When interstitial O near the SiO2/Al0.25Ga0.75N interfaces on both polar faces (2.4 Å into the Al0.25Ga0.75N from interface 2, the N face, (000-1), of Al0.25Ga0.75N against SiO2, bonded to 2 Al + 2 Ga at charge +2, bonded to 2 Al + 1 Ga at charge -2) is calculated with HSE06 (remark: one site in one model; a metastable level; includes a wider rearrangement of the stack; the defect moves or rebonds away from this site; its depth differs with its charge; this method missed its lab check), the (+1/0) charge transition level above the VBM of amorphous SiO2 is 2.35 eV and the thermodynamic transition level (+1/0), energy below the conduction band minimum of amorphous SiO2 is 5.12 eV.